DFT results

r2SCAN+rVV10 run on bare Pt(111) facet, reaction RuO4 → RuO3* + O* (dissociative adsorption), surface cell area 1.07 nm² (remark: a structure isn't fully relaxed; its electronic state is in doubt) finished: ΔE_ZPE of adsorption, prior to reaction = -0.01 eV
r2SCAN+rVV10 run on otherwise H-covered 4H-SiC(0001) with bilayer steps, reaction SiH3Cl(g) → SiH3* + Cl* (dissociative adsorption; SiH3 goes to the C atom and Cl to the Si atom) at an atom of a step's edge and a top atom bonded to it (bare C and bare Si), 2.62 nm² cell finished: ΔE_ZPE of adsorption, prior to reaction = 0.05 eV, ZPE(product) − ZPE(separated reactants) = 0.09 eV